First-principles data

gaseous SnCl3(hfac), name: trichloro(hexafluoroacetylacetonato)tin by ωB97X-D3(BJ) → Hirshfeld charge on Sn 0.61 e, lowest Hirshfeld partial charge on any Cl atom -0.18 e, most positive chlorine Hirshfeld atomic charge -0.16 e, hfac ligand Hirshfeld charge -0.12 e